First-principles data

HSE06 on r2SCAN geometries predicts that an In atom (with a share of the trapped electrons; neighbours O at 2.14, 2.20 and 2.38 Å; nearest metal In at 3.33 Å; 2.53 Å from the defect) at interstitial H (charge -1; as a hydroxyl; nearest metals Ga at 2.4 Å, In at 2.5 Å, In at 2.7 Å, In at 2.9 Å and In at 3.0 Å) in amorphous ternary oxide containing indium and gallium in a mole ratio of 2 to 1 (remark: such values missed their lab check, which had only other elements; a learned potential made the glass; the structure isn't a minimum in HSE06; it may ionize in a larger cell; metals trap two of the electrons, and in HSE06 such forms are almost never as stable as charge +1; the sign means little, as η is near 1) has a quadrupole coupling C_Q of ¹¹⁵In of -276 MHz and a field-gradient asymmetry η of 0.87.
LAK on r2SCAN geometries predicts that an In atom (bonded to 6 O; 3.05 Å from the defect) at interstitial H (charge +1; as a hydroxyl; nearest metals In at 2.5 Å, In at 2.7 Å, In at 2.9 Å, In at 3.0 Å and In at 3.1 Å) in amorphous ternary oxide containing indium and gallium in a mole ratio of 3 to 1 (remark: such values missed their lab check, which had only other elements; a learned potential made the glass; the sign means little, as η is near 1) has a quadrupole coupling C_Q of ¹¹⁵In of -184 MHz.